| Formula | Space group | Theory | Result |
|---|---|---|---|
| La2SnBi | Cmcm | r2SCAN+rVV10 | ε″ (interband, 0.5 eV) 19; ε″ (interband, 0.75 eV) 16; ε″ (interband, 1 eV) 17; ε″ (interband, 1.25 eV) 11; ε″ (interband, 1.5 eV) 12; ε″ (interband, 2 eV) 13 |
| Hf3Rh4Cu | Pmmm | r2SCAN | ε″ (interband, 0.5 eV) 23; ε″ (interband, 0.75 eV) 25; ε″ (interband, 1 eV) 26; ε″ (interband, 1.25 eV) 23; ε″ (interband, 1.5 eV) 20; ε″ (interband, 2 eV) 21 |
| Hf4CTe5 | C2/m | r2SCAN | ε″ (interband, 3 eV) 9.0; ε″ (interband, 5 eV) 9.8 |
| Ru2CrGa | Fm-3m | r2SCAN | ε″ (interband, 3 eV) 33; ε″ (interband, 5 eV) 8.6 |